## Ca₂Ir₂Si in C2/c
DFT-r2SCAN results
principal component of the electric field gradient at the calcium site: 4.89 ×10²¹ V/m²
(Vxx − Vyy)/Vzz at the Ca site: 0.84
magnitude of e²qQ/h at the Ca site: 4.83 MHz
position of the highest-frequency peak in the calcium NQR spectrum: 0.956 MHz
principal component of the electric field gradient at the silicon site: -4.65 ×10²¹ V/m²
(Vxx − Vyy)/Vzz at the Si site: 0.58

## Sr₂CoScO₅ in P2₁
r²SCAN+U results
principal component of the electric field gradient at the cobalt site: 11.8 ×10²¹ V/m²
(Vxx − Vyy)/Vzz at the Co site: 0.98
magnitude of e²qQ/h at the Co site: 120 MHz
position of the highest-frequency peak in the cobalt NQR spectrum: 23.1 MHz
principal component of the electric field gradient at the scandium site: 3.23 ×10²¹ V/m²
(Vxx − Vyy)/Vzz at the Sc site: 0.19

## NbPd₁₄Au in P4/mmm
DFT-r2SCAN results
principal component of the electric field gradient at the niobium site: -2.95 ×10²¹ V/m²
(Vxx − Vyy)/Vzz at the Nb site: 0.00
magnitude of e²qQ/h at the Nb site: 22.8 MHz
position of the highest-frequency peak in the niobium NQR spectrum: 3.80 MHz

## EuCo₉Si₂ in I4₁/amd
DFT-r2SCAN results
principal component of the electric field gradient at the europium site: 1.49 ×10²¹ V/m²
(Vxx − Vyy)/Vzz at the Eu site: 0.00
magnitude of e²qQ/h at the Eu site: 32.5 MHz
position of the highest-frequency peak in the europium NQR spectrum: 9.76 MHz
principal component of the electric field gradient at the silicon site: 2.29 ×10²¹ V/m²
(Vxx − Vyy)/Vzz at the Si site: 0.42